| Compound | Case | Functional | TS Mo···Cl distance (bond cleavage) [angstrom] | ν_imag of the transition state (magnitude, slab frozen) [cm-1] | net QTAIM charge on the adsorbate in the transition state [e] | ZPE correction to Ea,fwd [eV] |
|---|---|---|---|---|---|---|
| dissociation of adsorbed MoO2Cl2 into adsorbed MoO2Cl and Cl on Zn-precovered Mo(110) (14.3 Zn atoms per nm²) | slab area 1.12 × 10⁻¹⁴ cm² per cell | rev-vdW-DF2 | 3.12 | 69 | -1.10 | -0.01 |